Simulation summary

palladium (111) [Fm-3m]/magnesium antimonide (10-11) [P-3m1] | r2SCAN+rVV10 (remark: this method failed a lab check: work of separation) | interface separation energy 2.16 J/m²
Pnma SrZrO3(001) on P-4m2 AlInAs2(112) [zincblende (110)] | r2SCAN+rVV10 | interface separation energy 1.52 J/m² | shortest nearest-neighbour distance across the interface 1.78 Å | interface dipole potential step ΔV -1.95 eV
thallium on InAlAs2 (001) | r2SCAN meta-GGA | interfacial energy σ 0.666 J/m²
RbHoS2 (10-14) [R-3m] covered by SrGa4 (101) [I4/mmm] | r2SCAN+rVV10 with HSE06 band edges (remark: this method failed a lab check: a barrier's change between two metals on one substrate; 4f levels left out) | E_c − E_F at the interface 1.01 eV | E_F − E_v at the interface 2.14 eV
R-3 ZnGeO3(0001) on P3121 AlAsO4(0001) | r2SCAN+rVV10 | interface separation energy 1.27 J/m² | shortest nearest-neighbour distance across the interface 1.77 Å | interface dipole potential step ΔV -1.31 eV
Bi2Te3 on ZrNCl | r2SCAN+rVV10 | interface binding energy 12.2 meV Å⁻² | d_interlayer 3.54 Å | potential step due to the interface dipole 0.0801 eV
ruthenium (0001) on lithium carbonate (001) | r2SCAN+rVV10 with HSE06 band edges | E_c − E_F at the interface 4.03 eV
boron phosphide (110) [F-43m] covered by CoGa (110) [Pm-3m] | r2SCAN+rVV10 with HSE06 band edges (remark: this method failed a lab check: a barrier's change between two metals on one substrate) | E_c − E_F at the interface 1.10 eV | E_F − E_v at the interface 0.851 eV
F-43m BN(110) on Fm-3m ZrO2(111), fit 2 | r2SCAN+rVV10 with HSE06 band edges | VBO (film relative to the substrate) 0.893 eV | CBO (film relative to the substrate) 1.69 eV
C2/m NbAs2(001) on Pm-3m Ca3BiN(110), fit 2 | r2SCAN+rVV10 with HSE06 band edges (remark: this method failed a lab check: a barrier's change between two metals on one substrate) | E_c − E_F at the interface 0.943 eV
aluminum (110) [Fm-3m]/BaCu4S3 (011) [Cmcm] | r2SCAN+rVV10 | shortest nearest-neighbour distance across the interface 2.38 Å | interface dipole potential step ΔV 0.164 eV
F-43m GaP(110) on F-43m GaAs(110) | r2SCAN+rVV10 | interface separation energy 1.87 J/m² | shortest nearest-neighbour distance across the interface 2.37 Å | interface dipole potential step ΔV 0.0866 eV
Fm-3m NiSi2(111) on C2/c NdNbO4(22-1) | r2SCAN+rVV10 | shortest nearest-neighbour distance across the interface 1.68 Å | interface dipole potential step ΔV 1.15 eV
AgLaOS (001) [P4/nmm] grown on tungsten diselenide (0001) [P63/mmc] | r2SCAN+rVV10 with HSE06 band edges | VBO (film relative to the substrate) 0.697 eV | CBO (film relative to the substrate) 1.68 eV
Y5Si3 (space group P63/mcm) | r2SCAN meta-GGA | r2SCAN-calculated adhesion work W_adh at the interface with MgO(001) 0.38 J/m² | MgO(001) interface energy σ_int from r2SCAN DFT 1.90 J/m² | W_ad/W_coh on MgO(001) (r2SCAN) 0.16
P41212 MgAs4(101) on P63mc BeO(10-10) | r2SCAN+rVV10 with HSE06 band edges | VBO (film relative to the substrate) 3.49 eV | CBO (film relative to the substrate) -4.71 eV
epsilon-Ti2N (space group P42/mnm) | r2SCAN meta-GGA | incompressibility 217 GPa
monolayer HfSe2 on TiC(100) | r2SCAN+rVV10 | unrelaxed work of separation W_sep 0.402 J/m² | out-of-plane spacing between the 2D layer and the electrode 3.16 Å | work function Φ of the contact 4.70 eV | vacuum-level shift ΔE_vac upon sheet adsorption 0.286 eV
YSi on AlP(110) | r2SCAN with HSE06 band edges (remark: this method failed a lab check: a barrier's change between two contacts on one III–V crystal; this method failed a lab check: a barrier's change between two nitrides or other such compounds on Si or Ge) | E_c − E_F at the interface 0.632 eV | E_F − E_v at the interface 1.63 eV
BaNbO3 (110) [Pm-3m]/CaGa2As2 (11-20) [R-3m] | r2SCAN+rVV10 | shortest nearest-neighbour distance across the interface 1.99 Å | interface dipole potential step ΔV -0.535 eV
P63/mmc Mg(0001) on Fm-3m NdSb(100) | r2SCAN+rVV10 | interface separation energy 0.933 J/m² | shortest nearest-neighbour distance across the interface 2.86 Å | Φ(film) − Φ(substrate) -0.120 eV
magnesium fluoride (110) [P42/mnm] grown on scandium disilicate (010) [C2/m] | r2SCAN+rVV10 with HSE06 band edges | VBO (film relative to the substrate) -2.64 eV | CBO (film relative to the substrate) 0.604 eV
iridium monosilicide on silicon (111) | r2SCAN with HSE06 band edges | E_c − E_F at the interface 0.760 eV | E_F − E_v at the interface 0.359 eV; vs experiment: IrSi on Si: Schottky barrier for electrons = 0.93 eV (n-type Si), Schottky barrier for holes = 0.152 eV (p-type Si, infrared detector diode)
LiNi4Cd8 (space group I4/mmm) | r2SCAN meta-GGA | incompressibility 84 GPa
Co3Ti on top of a-Al2O3 | r2SCAN with HSE06 band edges (remark: a learned potential made the glass; doubtful) | E_F − E_v at the interface 4.17 eV
cobalt disilicide (111) [Fm-3m]/titanium disulfide (0001) [P-3m1] | r2SCAN+rVV10 (remark: this method failed a lab check: work of separation) | interface separation energy 0.988 J/m²
tungsten (110) on MoN-terminated molybdenum mononitride (11−20) | r2SCAN+rVV10 | work of interfacial separation per unit area 4.76 J/m² | W_adh (upper limit 2 × metal surface energy) 4.76 J/m² | angle of contact 77.5 deg | vertical distance across the interface 2.07 Å
NbAu2 (10-10) [P6/mmm]/indium antimonide (111)B [F-43m], coincidence cell 3 | r2SCAN+rVV10 (remark: this method failed a lab check: work of separation) | interface separation energy 2.75 J/m²
I41md NbAs(001) on P4mm BaTiO3(100) | r2SCAN+rVV10 with HSE06 band edges (remark: this method failed a lab check: a barrier's change between two metals on one substrate) | E_c − E_F at the interface 0.239 eV | E_F − E_v at the interface 3.05 eV
Rh(111) on CaMoO4(112) (scheelite structure) | r2SCAN+rVV10 (remark: this method failed a lab check: a work of adhesion's change between two substrates) | work of interfacial separation per unit area 0.920 J/m² | W_adh (upper limit 2 × metal surface energy) 0.916 J/m² | angle of contact 131 deg
2D heterostructure germanium diiodide/HfSSe | r2SCAN+rVV10 | interface binding energy 11.8 meV Å⁻² | d_interlayer 3.60 Å | potential step due to the interface dipole -0.0915 eV
2D heterostructure MoTeS/MoSTe | r2SCAN+rVV10 (remark: unreliable, as it has next to no gap) | interface binding energy 18.5 meV Å⁻² | d_interlayer 3.61 Å | potential step due to the interface dipole 0.439 eV